Calculated properties

amorphous phase of Zr2Al2O7, one triplet O2 molecule, site of lowest insertion energy in one supercell, nearest atom of the unperturbed glass 1.71 Å from its center, tightest contact O–O 2.21 Å, thermal motion neglected by r²SCAN+rVV10 (remark: a learned potential made the glass; the search can miss sites where the gas takes an electron or reacts; the gas is partly an ion, which semilocal DFT favours; some of the gas's spin passes to the glass) → total Bader charge of the molecule -0.58 e, fraction of the free-molecule spin retained on the molecule 0.67, internuclear distance of the molecule's bond 1.312 Å, maximum host-atom displacement 0.67 Å, glass deformation energy E_def 0.92 eV
a-In-Ga-O (cation ratio In:Ga = 1:5), O atom (bonded to 3 Ga; 3.09 Å from the defect) at interstitial H (charge +1; as a hydroxyl; nearest metals Ga at 2.4 Å, Ga at 2.5 Å, Ga at 2.6 Å, Ga at 2.8 Å and Ga at 3.1 Å) by HSE06 on r²SCAN geometries (remark: such values missed their lab check; a learned potential made the glass; includes a lasting rearrangement of the glass) → C_Q(¹⁷O) 7.41 MHz
reactant complex of the gas-phase abstraction Rh(MeCp)(chd) + OH → Rh(cyclo[C(CH2)CHCHCHCH])(chd) + H2O, doublet; chd: 1,3-cyclohexadiene by ωB97X-D3(BJ) → r_C–H (bond cleaved in the reaction) 1.10 Å, Mayer bond order (MBO) of the C–H bond cleaved during the reaction 0.93, d(O–H) for the bond formed by the reaction 2.27 Å, Mayer bond order (MBO) of the O–H bond created during the reaction 0.03
MgO (space group Fm-3m), B on Mg's site next to Sc on Mg's site, charge +1, spin 1/2, about Cs symmetry, nucleus: O with 1 B at 1.54 Å and 5 Mg at 2.10 to 2.38 Å, 1.54 Å from the atom with the most spin by r²SCAN on HSE06 geometries (remark: in a test radical the isotropic part was over 25% off the all-electron value) → isotropic ¹⁷O hyperfine constant A_iso -72.3 MHz, ¹⁷O anisotropic hfi parameter (A∥ − a)/2 -6.58 MHz
surface step Co(CO)4(ads) → Co(CO)3(ads) + CO(ads) on Al/Co-terminated CoAl(110) with a preadsorbed C2H5 coverage of 3.3 nm⁻², simulation cell of 0.91 nm² in the surface plane by harmonic transition-state theory on RPBE//rev-vdW-DF2 (remark: it may split as it lands; the barrier may be too high, as the path starts above the reactants' lowest state; may be too fast, as any rise to the separated fragments isn't counted) → 200 °C forward rate constant, log10(k/s⁻¹) 2.9, 300 °C forward rate constant, log10(k/s⁻¹) 4.5, 400 °C forward rate constant, log10(k/s⁻¹) 5.7
Si3N4(0001) (β phase, NH2: 6.0 nm⁻², NH: 6.0 nm⁻²), surface N atom (bonded to 2 Si, and to Hf of the adsorbate; 1.4 Å below the adsorbate-free surface's top heavy atom) beside the adsorbed product of the step Hf-N-H* + TiCl4 → Hf-N-TiCl3* + HCl (earlier: HfCl4 binds at N-H and loses Cl as HCl, then NH3 replaces the grafted group's Cl with NH2, releasing HCl (three times)), adsorption density 0.67 nm⁻² by r²SCAN on r²SCAN+rVV10 geometries (remark: the product may have lower forms) → N Bader charge (ground state) -2.16 e, final-state partial charge on N from Bader analysis, including the charge of the core hole -1.64 e
densified SiO2 glass, reaction Si-O + H2 → Si-H + H-O of one molecule with one Si-O bond, one representative site, d(Si–O) = 1.62 Å, ∠Si–O–Si = 137°, attacked Si bound to 4 O, leaving O to 2 Si by PBE0-D3(BJ) on r²SCAN+rVV10 geometries (remark: not checked against measurements; the glass is a bond-switching model) → reactant complex energy with respect to the isolated molecule and the empty glass 0.41 eV
hydroxylated (0001) surface of hexagonal La2O3 with 10.0 OH groups per nm², surface O atom (bonded to 2 H and La; donating 2 H bonds to O; 0.5 Å above the adsorbate-free surface's top heavy atom) beside reacted acetylacetone (enol) (split into C5H7O2 (on La) and H (on O)), adsorption density 0.83 nm⁻² by r²SCAN ΔSCF on r²SCAN+rVV10 geometries (remark: its lab check passed, but had no case like this; one of several forms of this termination; the surface is metastable, as it has a lower form; the substrate's O line converged slowly; other products may be lower; a little less sure, as it converged slowly) → O 1s BE shift from the substrate signal 4.33 eV, screening component of the substrate-referenced oxygen 1s binding-energy shift 2.12 eV
gas-phase dissociative electron attachment e⁻ + LaEt2(OH) → LaEt2⁻ (rearranged) + OH by ωB97M-V//ωB97X-D3(BJ) (remark: not checked against measurements) → 0 K thermochemical threshold energy 4.87 eV
amorphous 5:1:6 indium-gallium-zinc oxide, O atom (bonded to 3 In and 1 Zn; 3.21 Å from the defect) at interstitial H (charge -1; as a hydroxyl; nearest metals Zn at 2.3 Å, In at 2.5 Å, Ga at 2.8 Å, In at 3.0 Å and Zn at 3.2 Å) by r2SCAN meta-GGA (remark: not checked against measurements; a learned potential made the glass; it may ionize in a larger cell; metals trap two of the electrons, and in HSE06 such forms are almost never as stable as charge +1; includes a lasting rearrangement of the glass; without the cell's charged background, about 0.2 eV higher per unit of positive charge; with the core hole its sign may differ) → initial-state contribution to the O 1s binding energy shift from the average over O atoms in the defect-free film 0.15 eV, initial-state O 1s core-level binding energy shift relative to the same atom in the defect-free structure -0.19 eV
gas-phase Cp protonolysis CpTa(CO)4 + CH3OH → Ta(CH3O)(CO)4 + CpH by ωB97X-D3(BJ) → d(Ta–O) of the new bond in the first product 1.90 Å, Mayer bond order of the new Ta-O bond in the first product 1.12, charge on Ta in the first product from Hirshfeld population analysis 0.37 e, length of the newly formed H–C bond in the second product 1.11 Å, Mayer bond order between the newly bonded H and C atoms in the second product 0.92
Si(100)-(2×1):H with one H per dimer Si, ordered monolayer of the alkene C9H10 (Si-H* + R-CH=CH2 → Si-CH2CH2R*, R = benzyl), grafting density 3.38 molecules/nm², 2 per simulation cell by rev-vdW-DF2 → number of adsorbate–surface bonds averaged over the molecules 1 per molecule, mean d(C_mol–Si_surf) 1.91 Å
SiH4 adsorbed on Cl-precovered (9.5 nm⁻²) Si-terminated NiSi2(111), simulation cell of 1.15 nm² in the surface plane by rev-vdW-DF2 (remark: the surface itself rearranges) → adsorbate net charge from Bader charge analysis 0.01 e, work function change upon adsorption, ΔΦ 0.00 eV, highest harmonic wavenumber of the adsorbate 2184 cm^-1
hydroxylated α-Al2O3 (0001) facet with bridge-bonded OH at a surface concentration of 15.3/nm², surface O atom (bonded to H and 2 Al, and to Al of the adsorbate; donating 2 H bonds to O; 0.1 Å below the adsorbate-free surface's top heavy atom; one of 2 alike) beside the adsorbed product of the step O-AlH2(NEtMe2)* + H2O → O-AlH(OH)(NEtMe2)* + H2 (earlier: AlH3(NEtMe2) binds at O-H and loses H as H2), adsorption density 0.73 nm⁻² by r²SCAN ΔSCF on r²SCAN+rVV10 geometries (remark: its lab check passed, but had no case like this; the product may have lower forms) → O 1s binding energy (referenced to the vacuum level of the adsorbate-free surface, calibrated to one measured line) 535.87 eV, O 1s BE shift from the substrate signal 1.63 eV, initial-state O 1s chemical shift referenced to the substrate signal 0.98 eV, screening component of the substrate-referenced oxygen 1s binding-energy shift 0.65 eV
bare Ge(100) p(2×2) surface with tilted dimers, Si atom (bonded to N and 3 C; one of 2 alike) of intact adsorbed SiMe3(NHSiMe3), adsorption density 0.78 nm⁻² by HSE06 ΔSCF on r²SCAN+rVV10 geometries (remark: its lab check passed, but had no case like this) → Si 2p3/2 binding energy (referenced to the vacuum level of the adsorbate-free surface, calibrated to one measured line) 106.11 eV
a-In-Zn-O (cation ratio In:Zn = 1:5), In atom (with a share of the trapped electrons; neighbours O at 2.13, 2.14 and 2.15 Å; nearest metal Zn at 2.50 Å; 3.14 Å from the defect) at interstitial H (charge -1; as a hydroxyl; nearest metals Zn at 2.5 Å, Zn at 2.6 Å, Zn at 2.6 Å, Zn at 2.7 Å and In at 2.7 Å) by r2SCAN meta-GGA (remark: such values missed their lab check, which had only other elements; a learned potential made the glass; it may ionize in a larger cell; metals trap two of the electrons, and in HSE06 such forms are almost never as stable as charge +1; includes a lasting rearrangement of the glass) → quadrupole coupling constant C_Q of ¹¹⁵In 338 MHz, electric-field-gradient (EFG) asymmetry η 0.56